Simulation summary

Crystal	System	Theory	Remark	Result
reaction TaCl₃(g) + e⁻ → TaCl₂⁻(g) + Cl(g)	-	ωB97M-V//ωB97X-D3(BJ)	not checked against measurements; a ground state's spin is unsure; spin-contaminated	thermodynamic threshold energy at 0 K 3.26 eV
gas-phase dissociation Si(iPr)F3 → Si(iPr)F2 + F	-	CCSD(T)//ωB97X-D3(BJ)	not checked against measurements	ΔE_diss(0 K) 7.08 eV
a-SiO₂ with a surface OH coverage of 4.1 per nm²	tricarbonyl(2,3-dimethylbutadiene)ruthenium adsorbed on a full inhibitor layer of acetic acid (bound by AcOH + OH* → C2H3O2* + H2O; 3.4 per nm²), less one molecule per cell,, 1.45 nm² surface unit cell	transition-state theory on rev-vdW-DF2//r2SCAN+rVV10	not checked against measurements; one patch of a glass that a learned potential made; the slab has a lower form; with estimated vibrations	log10 of the rate constant for non-dissociative desorption in s⁻¹ at 150 °C 12.0
shorted capacitor of wurtzite Al0.67Sc0.33N (0001) on Ti-ended TiN(111) and under Al(111)	8 cation planes thick, ordered alloy with zigzag chains of the rarer cation, rock-salt TiN and fcc Al strained to fit the film, abrupt single-domain model, at the top electrode	r2SCAN+rVV10	this method missed its lab check; the bottom electrode is strained by up to 5.6%; an electrode reconstructed; includes any change in the interface's bonding	change in electron Schottky barrier height on polarization reversal (P away from minus toward the electrode) 0.04 eV; Φn(P away from electrode) − Φn(P toward electrode), scaled to a thick film 0.03 eV; effective screening length of the electrodes 0.001 Å